[LC-ωPBE-D3(BJ)/SMD//B3LYP-D4] Si–Ge bond cleavage in SiHF2-GeH3 (a cluster model of SiGe) by F⁻ in aqueous solution, 3 additional explicit water molecules, 1 M etchant, associative mechanism (remark: this method missed its lab check): G_rel of the reactant complex (RC) at 25 °C, with the infinitely separated reactants set to zero = 45.5 kJ/mol, Gibbs free energy at 25 °C of adduct intermediate Int1 referenced to the infinitely separated reactants = -7.3 kJ/mol, Gibbs energy ΔG of the 2nd intermediate (addition complex) relative to the infinitely separated reactants at 25 °C = 29.5 kJ/mol, Gibbs free energy change from the isolated reactants to transition state 3 (silicon–germanium bond scission) at 25 °C = 58.7 kJ/mol, relative Gibbs energy of IM3 at 25 °C (bond broken, new group bound to the center, separated reactants = 0) = 34.5 kJ/mol, relative free energy of the product complex (PC) at 25 °C, with the sum of the isolated reactants set to zero = -104.1 kJ/mol
[transition-state theory on r²SCAN+rVV10] amorphous HfO2 surface bearing 6.7 OH groups per nm², reaction O-[C3H9Si]* + Hf(NMe2)4 → O-Hf(NMe2)3* + [C3H9Si]NMe2 (Hf(NMe2)4 = tetrakis(dimethylamido)hafnium) at a full inhibitor layer of hexamethyldisilazane (bound by SiMe3(NHSiMe3) + H* → SiC3H9* + SiC3H11N; 2.5 per nm²), less one molecule per cell,, supercell area 1.19 nm², p_gas = 10 Pa (remark: not checked against measurements; from a constrained structure, not a true saddle; one patch of a glass that a learned potential made; other bonds change too; with estimated vibrations): log10 of the net turnover frequency in s⁻¹ at 150 °C, neglecting competing reactions = -7.4, log10 of the net turnover frequency in s⁻¹ at 250 °C, neglecting competing reactions = -7.4, log10 of the net turnover frequency in s⁻¹ at 350 °C, neglecting competing reactions = -7.5
[transition-state theory on rev-vdW-DF2//r²SCAN+rVV10] clean Cu(111), reaction Ru(tmm)(CO)3 → Ru(tmm)(CO)2* + CO* (Ru(tmm)(CO)3 = tricarbonyl(trimethylenemethane)ruthenium) at a full inhibitor layer of hexanethiol (bound by HexSH → C6H13S* + ½ H2; 6.1 per nm²), less one molecule per cell,, supercell area 1.48 nm², p_gas = 10 Pa (remark: not checked against measurements; an unconfirmed saddle; the inhibitors move aside, over an unknown barrier; the product can fall back, so it assumes a further step that takes 1 s; with estimated vibrations): log10 of the net turnover frequency in s⁻¹ at 150 °C, neglecting competing reactions = -43.8, log10 of the net turnover frequency in s⁻¹ at 250 °C, neglecting competing reactions = -38.0, log10 of the net turnover frequency in s⁻¹ at 350 °C, neglecting competing reactions = -34.0
[HSE06] 4H-SiC, nearest-neighbor v(Si)–F(i) pair, 4H polytype, charge -2, spin 1/2, on the quasi-cubic site of Si, about Cs symmetry, nucleus: F with 1 C at 1.42 Å, part of the defect, 2.37 Å from the atom with the most spin (remark: in a test radical the isotropic part was over 25% off the all-electron value): smallest-magnitude principal value of the ¹⁹F hyperfine tensor = 63.7 MHz, ¹⁹F principal hyperfine coupling constant (intermediate in magnitude) = 71.8 MHz, principal value of A(¹⁹F) with the largest magnitude = 250 MHz, core contribution to the ¹⁹F Fermi-contact hyperfine coupling = -43.9 MHz